| crystal | functional | remark | energy of the segregated solute minus that at its most stable site in bulk Rh [eV] |
|---|---|---|---|
| Bi grain-boundary diffusion in the Σ = 11 (113)[1-10] symmetric tilt GB of FCC Rh | RPBE | the same calculation in r2SCAN missed its lab check | -0.48 |